Computed values

## MoY6Sb2 (P-62m)
BEEF-vdW results
N(E) within ~0.2 eV of E_F: 0.741 states/eV per atom

## Al3Ga2Mg2 (C2/m)
r2SCAN+D4 results
N(E) within ~0.2 eV of E_F: 0.264 states/eV per atom

## SnPd7P2 (110) (Fmmm), slab thickness = 7.9 Å
r2SCAN+D3(BJ) results
N(E) within ~0.2 eV of E_F: 0.394 states/eV per atom

## ScSe (scandium monoselenide) (P-6m2)
DFT-r2SCAN results
N(E) within ~0.2 eV of E_F: 1.380 states/eV per atom
average Fermi velocity: 2.290 10⁵ m/s

## AgCu4Al2, (100) film, about 8 Å thick (on the ordered crystal's own axes), with Rh for the outermost Ag
optB88-vdW results
N(E) within ~0.2 eV of E_F: 0.360 states/eV per atom

## PtCa2P, thin film exposing the (010) face, ~9 Å thick, indexed on the ordered crystal's axes
DFT (LDA) results
N(E) within ~0.2 eV of E_F: 0.529 states/eV per atom

## Sn3GaSc2, thin film exposing the (001) face, roughly 8 angstroms thick, using the ordered phase's crystallographic axes, outermost tin atoms replaced by aluminum
HISS+SOC results
remark: doubtful
N(E) within ~0.2 eV of E_F: 0.697 states/eV per atom

## IrRhAl4, (010) film, about 7 Å thick (on the ordered crystal's own axes), with Pt for the outermost Al
DFT-r2SCAN results
N(E) within ~0.2 eV of E_F: 0.740 states/eV per atom

## W5Ta4 (10-10) (P-3m1), slab thickness = 3.9 Å
DFT-r2SCAN results
remark: doubtful
N(E) within ~0.2 eV of E_F: 1.066 states/eV per atom

## NiMo2W3 (010) (Amm2), slab thickness = 6.4 Å
DFT-r2SCAN results
N(E) within ~0.2 eV of E_F: 0.742 states/eV per atom

## Al7Ta6, thin film exposing the (10-11) face, thickness ≈ 13 Å, Ga substituted for the outermost Al
HISS results
N(E) within ~0.2 eV of E_F: 0.428 states/eV per atom

## FeTaB4 (11-20) (P6/mmm), slab thickness = 6.2 Å
PBEsol+SOC results
N(E) within ~0.2 eV of E_F: 0.565 states/eV per atom
largest single-site spin moment (m_max): 1.188 μB
largest orbital moment magnitude on any atom: 0.042 μB